Task: estimate the r2SCAN+D3(BJ)-ATM result for a gallium-for-magnesium substitution (site 1 of 2) in high-pressure clinoenstatite (MgSiO3) (substitution level 1/12).
Answer: cell spin magnetic moment 1 μB and largest single-site spin moment (m_max) 0.270 μB

Task: estimate the DD-RSH-CAM result for a nitrogen-for-sulfur substitution (3-fold site) in CoS2Cl2 [#12] (substitution level 1/12).
Answer: cell spin magnetic moment 1 μB

Q: What does DFT (PBEsol) give for Bi substituting for S (site 3 of 4) in Hf3PtS8 [C2/m] (1 in 24) (remark: doubtful: the k-mesh, or the interpolation on it, may be too coarse)?
A: The cell spin magnetic moment is 0.333 μB and the largest single-site spin moment (m_max) is 0.166 μB.

Task: estimate the DFT (r2SCAN) result for a cadmium-for-indium substitution in YSc2InN4 [#65] (substitution level 1/6).
Answer: cell spin magnetic moment 1 μB and largest single-site spin moment (m_max) 0.155 μB